{"compound": "gas-phase silylation W((CH3)3CN)2(N(CH3)2)2 + SiH4 → W((CH3)3CN)2(N(CH3)2)(SiH3) + HN(CH3)2", "method": "ωB97X-D3(BJ)", "d(W-N) for the reacting bond of reactant 1 [Å]": 1.97, "Mayer's bond order for the reacting tungsten-nitrogen bond in the first-listed reactant": 1.06, "Hirshfeld stockholder charge of the first reactant's tungsten atom [e]": 0.65, "H–Si bond length (reacting bond, second reactant) [Å]": 1.48, "second-reactant Mayer bond order for the H–Si bond that undergoes reaction": 0.96}